First-principles data

Q: What does transition-state theory on ωB97M-V//r2SCAN+rVV10 give for the reaction O-H* + TiCl4 → O-TiCl3* + HCl on methylated amorphous SiO2 (a model of SiOCH), with 2.8 Si-CH3 and 1.4 OH per nm² (1.45 nm² cell, gas at 10 Pa) (remark: r2SCAN+rVV10 missed its lab check on sticking probabilities; one patch of a glass that a learned potential made; the slab may have a lower form)?
A: The Arrhenius activation energy of the reaction from the adsorbed state at 250 °C is 0.58 eV, the lg(k/s⁻¹) for the reaction starting from the adsorbed state, 250 °C is 7.0, the log10 of the rate constant of the reverse reaction in s⁻¹ at 250 °C is 5.1 and the log10 of the reaction probability at 250 °C is -4.9.

Task: estimate the transition-state theory on HSE06-D3(BJ)//r2SCAN+rVV10 result for the reaction N-H* + AlMe3 → N-AlMe2* + CH4 (AlMe3 = trimethylaluminium) on a-Si$_{3}$N$_{4}$ with 4.3 NH$_{2}$/nm² and 4.3 NH/nm² (A = 1.16 nm², P = 10 Pa) (remark: r2SCAN+rVV10 missed its lab check on sticking probabilities; its edge-sharing tetrahedra may be unusually reactive; one patch of a glass that a learned potential made; the slab has a lower form).
Answer: Arrhenius activation energy of the reaction from the adsorbed state at 250 °C 0.99 eV, lg(k/s⁻¹) for the reaction starting from the adsorbed state, 250 °C 3.0, log10 of the rate constant of the reverse reaction in s⁻¹ at 250 °C 1.5 and log10 of the reaction probability at 250 °C -0.2